First-principles data

compound & symmetry & system & theory & remark & result \\
\hline
InGa5Al2N8 & P-42m & Si substituting for Ga (site 1 of 2), 1 in 10 & HSE06 hybrid DFT & - & calculated largest Eg near the Fermi energy 2.998 eV; calculated E_LUMO − E_HOMO 0.000 eV \\
InGa2PAs2 & Cm & - & AM05 & - & calculated largest Eg near the Fermi energy 0.359 eV; calculated E_LUMO − E_HOMO 0.359 eV \\
orthorhombic ordered Sn₀.₆₂₅Ge₀.₃₇₅O & Pmm2 & - & HSE06 hybrid DFT & - & calculated largest Eg near the Fermi energy 0.672 eV; calculated E_LUMO − E_HOMO 0.672 eV \\
monoclinic MgCd₄Zn₃S₈ & Pm & - & RS-DDH & - & calculated largest Eg near the Fermi energy 2.760 eV; calculated E_LUMO − E_HOMO 2.760 eV \\
CdZn3Se3Te & R3m & neutral Zn vacancy, 32-atom cell & r2SCAN+D4 & - & calculated largest Eg near the Fermi energy 1.473 eV; calculated E_LUMO − E_HOMO 0.000 eV \\
monoclinic Cu₂NiSiO₅ & C2/m & neutral V_O defect (site 1 of 4), 36-atom supercell & HSEsol & - & calculated largest Eg near the Fermi energy 1.904 eV; calculated E_LUMO − E_HOMO 1.904 eV; net spin magnetisation per cell 14 μ_B; maximum local spin moment 1.742 μ_B \\
tetragonal TlCuMnSe₂ & I-4m2 & - & HSE06 hybrid DFT & not the ground state & calculated largest Eg near the Fermi energy 1.333 eV; calculated E_LUMO − E_HOMO 1.333 eV; maximum local spin moment 4.406 μ_B \\
monoclinic HfTiGe₂O₈ & Pm & S_O defect (site 1 of 8), 12.5% S substitution & HSE06 hybrid DFT & - & calculated largest Eg near the Fermi energy 1.821 eV; calculated E_LUMO − E_HOMO 1.821 eV \\